F⁻-induced Ge-Si bond rupture with NH4⁺ present in the Ge(SiH3)(OH)2-SiH3 cluster model of SiGe in aqueous media, 3 further explicit waters, etchant at 1 mol/L, its parts already together, associative path by LC-ωPBE-D3(BJ)/SMD//B3LYP-D4 (remark: this method missed its lab check) -> Gibbs energy of the reactant complex relative to the separated reactants (25 °C) 17.1 kJ/mol, Gibbs energy of the first transition state relative to the separated reactants (Ge-F forms, 25 °C) 32.7 kJ/mol, Gibbs energy of the first intermediate relative to the separated reactants (adduct, 25 °C) 31.7 kJ/mol, Gibbs energy of the second transition state relative to the separated reactants (Ge-Si breaks, 25 °C) 143.4 kJ/mol, Gibbs energy of the second intermediate relative to the separated reactants (with the bond broken and a new group on the center, 25 °C) 134.2 kJ/mol, Gibbs energy of the third transition state relative to the separated reactants (2 H transfers, 25 °C) 145.9 kJ/mol
aqueous Y-O scission with HCl as the etching species (YF2(H2O)-OY(OH)2(H2O) cluster for Y2O3), 3 further explicit waters, etchant at 1 mol/L, its parts already together, a path on which the metal first binds the new group by ωB97M-V/C-PCM//B3LYP-D4 (remark: this method missed its lab check; includes the metal's uptake of water; the metal may hold too few waters; forms with a further bridge, which can be much lower, were left out) -> Gibbs energy of the reactant complex relative to the separated reactants (25 °C) -183.6 kJ/mol, Gibbs energy of the first transition state relative to the separated reactants (Y-Cl forms, 25 °C) -181.2 kJ/mol, Gibbs energy of the intermediate relative to the separated reactants (with the bond whole and a new group other than water on the metal, 25 °C) -181.7 kJ/mol, Gibbs energy of the product complex relative to the separated reactants (25 °C) -111.8 kJ/mol